Calculations on K2MgH2F2 [I4/mmm] with PBE+D3(BJ) yield a Hill-averaged shear modulus GH of 22.18 GPa, an E_VRH of 54.95 GPa, a c11 of 80.86 GPa, a c12 of 17.92 GPa and a c13 of 17.48 GPa. Calculations on Y2PN [P4/mmm] with PBE yield a Hill-averaged shear modulus GH of 77.83 GPa, an E_VRH of 187.4 GPa, a formation energy referenced to the Fm-3m phases of YN and YP of 326.9 meV atom⁻¹, a polycrystalline Poisson's ratio ν (Hill average) of 0.204, a longitudinal sound velocity vl (polycrystalline) of 6.551 km s⁻¹ and a speed of sound (shear waves, polycrystal) of 3.996 km s⁻¹. With PET-MAD-S 1.6 (machine-learned potential), we obtain for BaCa3F4Cl4 [I4mm] a Hill-averaged shear modulus GH of 20.15 GPa, an E_VRH of 53.04 GPa, a maximum zone-centre phonon frequency ω_max of the modelled cell of 366.9 cm-1, a formation energy referenced to the P4/nmm phases of CaFCl and BaFCl of 43.09 meV atom⁻¹, a polycrystalline Poisson's ratio ν (Hill average) of 0.316 and a longitudinal sound velocity vl (polycrystalline) of 4.649 km s⁻¹. Calculations on Li2TaNbO6 (lithium tantalum niobium oxide) [R3] with MACE-MPA-0 (machine-learned potential) yield a Hill-averaged shear modulus GH of 33.79 GPa, an E_VRH of 88.40 GPa and a formation energy referenced to the R-3 phases of LiNbO3 and LiTaO3 of -1.487 meV atom⁻¹. With PET-MAD-S 1.6 (machine-learned potential), we obtain for intermetallic Th3Rh3Al2Ga [Amm2] a Hill-averaged shear modulus GH of 39.25 GPa, an E_VRH of 105.3 GPa, a maximum zone-centre phonon frequency ω_max of the modelled cell of 301.4 cm-1, a formation energy referenced to the P-62m phases of ThRhAl and ThRhGa of -2.819 meV atom⁻¹, a polycrystalline Poisson's ratio ν (Hill average) of 0.341 and a longitudinal sound velocity vl (polycrystalline) of 4.006 km s⁻¹. With MACE-MPA-0 (machine-learned potential), we obtain for intermetallic CoPtAl2 [P21] a Hill-averaged shear modulus GH of 84.27 GPa, an E_VRH of 217.2 GPa, a polycrystalline Poisson's ratio ν (Hill average) of 0.289, a longitudinal sound velocity vl (polycrystalline) of 5.471 km s⁻¹, a speed of sound (shear waves, polycrystal) of 2.981 km s⁻¹ and a Debye temperature derived from elastic moduli of 415.9 K. With PBEsol, we obtain for LaSiGeNbO8 [I-4m2] a Hill-averaged shear modulus GH of 52.76 GPa, an E_VRH of 143.5 GPa, a c11 of 293.9 GPa, a c12 of 56.89 GPa, a c13 of 112.2 GPa and a c33 of 442.5 GPa. Calculations on CoAg2Cu [C2/m] with EAM (force field) yield a Hill-averaged shear modulus GH of 42.75 GPa, an E_VRH of 116.1 GPa, a polycrystalline Poisson's ratio ν (Hill average) of 0.358, a longitudinal sound velocity vl (polycrystalline) of 4.479 km s⁻¹, a speed of sound (shear waves, polycrystal) of 2.108 km s⁻¹ and a Debye temperature derived from elastic moduli of 289.0 K.